Computed values

Q: What does r²SCAN+rVV10 give for NiCo3S4 in P-42m (remark: the magnetic order is undecided)?
A: The maximum local magnetic moment is 1.55 μ_B, the Js is 0.00 T and the Fermi-level spin polarization magnitude is 0.00 %.

Task: estimate the r²SCAN result for K5TiWO2F11 in Cm.
Answer: mean atomic volume 17.7 Å3/atom